Compound, Symmetry, Case, Method, Remark, Result
Chevrel-phase Mo6SnS8, -, "Se_{S} defect (3-fold site), Se doping level: 12.5%", LDA, doubtful, density of states within about 0.4 eV of the Fermi level 0.473 states/eV per atom
NiCu2, -, "(111) thin film, thickness ~13 Å, Pt replacing the outermost Cu atoms", GGA-PBEsol, -, net magnetic moment 0.2 μB/atom
Hf3ZrO8, Amm2, "Nb_{Hf} defect (site 1 of 2), 1 in every 6 substituted", mBJ, -, net spin moment of the cell 1 μB; largest spin moment on one atom 0.911 μB
GeSi2N4, Cc, "neutral N vacancy (site 3 of 4), 28-atom cell", RPBE, -, net spin moment of the cell 1 μB; largest spin moment on one atom 0.096 μB
Ta3MoCo2 (110), Fmm2, t_film = 6.4 Å, GGA-PBEsol, -, mean distance to the nearest neighbour 2.480 Å; distance between the film's outermost nuclei 5.101 Å; shortest distance between two atoms 2.415 Å
NbS (niobium monosulfide), P-6m2, "(11-20) face, t_film = 8.2 Å", optB88-vdW, -, calculated band gap 0.0 eV
In5PAs4, I-4, -, LDA, -, calculated gap between filled and empty levels 0.000 eV
Al4NAs3, I-42m, -, GFN1-xTB (tight binding), -, volume 19 Å³/atom
corundum-type Ti2O3, R-3c, "(0001) surface, 4.7 Å film", GGA-PBE, -, mean distance to the nearest neighbour 1.881 Å; distance between the film's outermost nuclei 2.762 Å; shortest distance between two atoms 1.844 Å
InGaAl2Sb4, Cm, "(010) surface, 4.4 Å film", r²SCAN, -, surface energy 0.5 J/m2
Cu3Ru, Pm-3m, -, LDA, -, density of states within about 0.4 eV of the Fermi level 1.008 states/eV per atom
TiMo7N8, P3m1, "neutral Ti-on-Mo antisite (site 1 of 3), 32-atom cell", GGA-PBE, -, density of states within about 0.4 eV of the Fermi level 0.466 states/eV per atom